First-principles data

Calculations on ZrCo2Al [P4/mmm] (P4/mmm ordering, 67% unlike pairs) with RPA@PBEsol (remark: doubtful: it includes the strain energy of another functional's geometry) yield a total energy with respect to the Fm-3m-ordered phase of 122.8 meV per atom.
Calculations on MnFe2Si [P42/mmc] with optPBE-vdW (remark: doubtful: it includes the strain energy of another functional's geometry) yield a total energy with respect to the Fm-3m-ordered phase of 87.95 meV per atom.
With CHGNet 0.3.0 (machine-learned potential), we obtain for Pb2NbIrO6 [P4/mmm] (P4/mmm ordering, 33% unlike pairs) a total energy with respect to the Fm-3m-ordered phase of 46.44 meV per atom.
With HISS, we obtain for CrAlF6 [P4/mmm] (P4/mmm ordering, 33% unlike pairs) (remark: doubtful: it includes the strain energy of another functional's geometry) a total energy with respect to the Fm-3m-ordered phase of 22.16 meV per atom.
Calculations on MgNi2Ga [P42/mmc] with DFT-PBEsol (remark: doubtful) yield a total energy with respect to the Fm-3m-ordered phase of 14.85 meV per atom.
Calculations on NbWMn2 [Pm-3m] with hybrid DFT (HSE06) (remark: doubtful: it includes the strain energy of another functional's geometry) yield a total energy with respect to the Fm-3m-ordered phase of 4.018 meV per atom.
Calculations on Ir2ZnAl [P4/mmm] with rVV10 (remark: doubtful: it includes the strain energy of another functional's geometry) yield a total energy with respect to the Fm-3m-ordered phase of 14.81 meV per atom.
Calculations on Hf6ZrTiN2 [P4/mmm] (P4/mmm order with 33% unlike pairs) with HSE03 (remark: doubtful: it includes the strain energy of another functional's geometry) yield a total energy with respect to the Fm-3m-ordered phase of -9.151 meV per atom.
With WC, we obtain for Pt6AlIn [P4/mmm] (P4/mmm ordering, 33% unlike pairs) (remark: doubtful: it includes the strain energy of another functional's geometry) a total energy with respect to the Fm-3m-ordered phase of -22.31 meV per atom.
With DFT (r2SCAN), we obtain for Ba2UCrO6 [P4/mmm] (P4/mmm ordering, 67% unlike pairs) (remark: doubtful: it includes the strain energy of another functional's geometry) a total energy with respect to the Fm-3m-ordered phase of 68.83 meV per atom.
Calculations on Ba2LuBiO6 [P4/mmm] (P4/mmm ordering, 67% unlike pairs) with MACE-MPA-0 (machine-learned potential) yield a total energy with respect to the Fm-3m-ordered phase of 47.15 meV per atom.
Calculations on HfFe2Al [Pm-3m] with TM (remark: doubtful: it includes the strain energy of another functional's geometry) yield a total energy with respect to the Fm-3m-ordered phase of 48.88 meV per atom.
With RPA@PBEsol, we obtain for HfCo2Ga [P4/mmm] (remark: doubtful: it includes the strain energy of another functional's geometry) a total energy with respect to the Fm-3m-ordered phase of 102.6 meV per atom.
With DFT (r2SCAN), we obtain for HfCo2Sn [P4/mmm] (remark: doubtful: it includes the strain energy of another functional's geometry) a total energy with respect to the Fm-3m-ordered phase of 209.9 meV per atom.
Calculations on Pt6CuSb [P4/mmm] (P4/mmm ordering, 33% unlike pairs) with rev-vdW-DF2 (remark: doubtful: it includes the strain energy of another functional's geometry) yield a total energy with respect to the Fm-3m-ordered phase of -26.20 meV per atom.
With DFT (LDA), we obtain for NbCo2Ag [Pm-3m] (remark: doubtful: it includes the strain energy of another functional's geometry) a total energy with respect to the Fm-3m-ordered phase of 5.735 meV per atom.
Calculations on ScCu2Zn [P4/mmm] (P4/mmm ordering, 33% unlike pairs) with AM05 (remark: doubtful: it includes the strain energy of another functional's geometry) yield a total energy with respect to the Fm-3m-ordered phase of 107.9 meV per atom.
With CHGNet 0.3.0 (machine-learned potential), we obtain for VMoF6 [P4/mmm] (P4/mmm order with 67% unlike pairs) a total energy with respect to the Fm-3m-ordered phase of 6.483 meV per atom.
With MACE-MPA-0 (machine-learned potential), we obtain for Sr2FeMoO6 [P4/mmm] (P4/mmm order with 67% unlike pairs) a total energy with respect to the Fm-3m-ordered phase of 28.41 meV per atom.
With hybrid DFT (HSE06), we obtain for Sr2TiRuO6 [P4/mmm] (P4/mmm ordering, 67% unlike pairs) (remark: doubtful: it includes the strain energy of another functional's geometry) a total energy with respect to the Fm-3m-ordered phase of 57.96 meV per atom.
Calculations on TiCu2Al [P4/mmm] (P4/mmm ordering, 67% unlike pairs) with BEEF-vdW (remark: doubtful: it includes the strain energy of another functional's geometry) yield a total energy with respect to the Fm-3m-ordered phase of 126.4 meV per atom.
Calculations on Ba2CoOsO6 [P4/mmm] (P4/mmm ordering, 67% unlike pairs) with DFT (r2SCAN) (remark: doubtful) yield a total energy with respect to the Fm-3m-ordered phase of 11.11 meV per atom.
Calculations on AgSbH6 [P4/mmm] (P4/mmm order with 33% unlike pairs) with RPA@r2SCAN yield a total energy with respect to the Fm-3m-ordered phase of 83.98 meV per atom.
With HISS, we obtain for magnesium fluorozirconate [P4/mmm] (P4/mmm ordering, 67% unlike pairs) (remark: doubtful: it includes the strain energy of another functional's geometry) a total energy with respect to the Fm-3m-ordered phase of 88.60 meV per atom.